Simulation summary

Nb4Ru5Ag (C2/m, no. 12) by GGA-PBEsol → volume 15.4 Å³ per atom
V7Li (I4/mmm, no. 139) by r²SCAN → volume 13.3 Å³ per atom